According to DFT (PBEsol), tetragonal ZrGa2Al (I4/mmm) has a phonon-limited resistivity at 300 K along the best direction of 8.66 μΩ cm, a ratio of the highest to the lowest resistivity by direction of 3.11, a phonon-limited resistivity at 77 K by Ziman's formula of 1.50 μΩ cm, a rise of the phonon-limited resistivity with temperature at 300 K of 0.373 % per K, a Drude lifetime of the electrons at 300 K of 21.8 fs and a plasma energy in PBEsol of 4.48 eV.
According to r2SCAN+rVV10, orthorhombic Li5Ir2PdPt2 (Amm2) has a net magnetic moment of 0.0 μB/atom.